DFT results

Calculations on an extra Sr atom in amorphous SiO2 (charge +2, mean over cells' lowest sites) with r2SCAN (remark: this method missed its lab check; a learned potential made the glass) yield a nearest-neighbor distance of Sr of 2.59 angstrom. With r2SCAN, we obtain for an added Sr atom in a-SiN:H (H content 20 at.%) (net charge +2, mean of per-cell minimum-energy sites) (remark: this method missed its lab check; the glass is a bond-switching model; the guest binds to a flaw of the glass in some cells) a nearest-neighbor distance of Sr of 2.54 angstrom.